Computed values

Within vdW-DF2, Hf1 N3 Zr2 (P-3m1) (remark: doubtful: it includes the strain energy of another functional's geometry) is found to have a heat of formation of -1.9 eV atom⁻¹.
the Cu1 O1 Te1 V1 (100) surface (P4/nmm) (7.2 Å thick film) was studied in CHGNet 0.3.0 (machine-learned potential), where its surface formation energy equals 0.3 J/m2.
Within DFT (LDA), a 2D sheet of Hf1 Pt2 Se6 (C2/m) (1-layer) is found to have an electron affinity of 4.8 eV.
Within DFT (r2SCAN), Mg1 O2 S3 Zn4 (Imm2) is found to have an average distance from S to its 4 nearest neighbors of 2.328 Å.
Within DFT (r2SCAN), a slab cut parallel to the (110) plane of elemental lithium (thickness: approx. 7 Å) is found to have a density of electronic states g(E) within roughly 0.2 eV on either side of the Fermi level of 0.476 states/eV per atom.
Within DFT (PBE), Ge1 Na6 Se1 (P-6m2) is found to have a density of electronic states g(E) within roughly 0.4 eV on either side of the Fermi level of 0.270 states/eV per atom.
Within LDA+SOC, a 2D sheet of Mo1 S1 Se1 (P-3m1) (1-layer) (remark: doubtful) is found to have an electron affinity of 3.9 eV.
Within DFT (r2SCAN), Pd1 Ru1 Si4 (R-3m) is found to have a lattice parameter a of 4.015 Å and a unit-cell edge length c of 19.80 Å.
A neutral Sc-on-Ge antisite in ScAuGe (P63mc) (36-atom cell) was studied in DFT (PBEsol) (remark: doubtful: the average over energy may be far from the value at the Fermi level itself, and can even change the other way), where its density of electronic states g(E) within roughly 0.4 eV on either side of the Fermi level equals 0.309 states/eV per atom.
Within MACE-MPA-0 (machine-learned potential), Mn3 Mo3 Pt2 (P-6m2) is found to have a heat of formation of -0.1 eV atom⁻¹.
Cs4 I8 In1 Tl3 (P-3m1) was studied in DFT (PBE), where its B_0 equals 12 GPa.
Within rev-vdW-DF2, a sheet of HfSnS4 (P2/m) (1 layer) is found to have an electron affinity of 6.4 eV.